Crystal & Case & Functional & Remark & Desorption energy of the gaseous product [eV] \\
\hline
(101)-oriented α-cristobalite SiO$_{2}$ with 4.9 single surface silanol groups per square nanometer & etch step (*O)3Si(OCH3) + HF(g) + H2O(g) → (*O)2SiF(OCH3) + *OH + H2O(g) (HF breaking the Si-O back bond, with H2O as the proton's relay), 1.63 nm² slab model & RPBE//r2SCAN+rVV10 & not checked against measurements; a better way to the gas may need less; the product is barely a minimum & 0.15 \\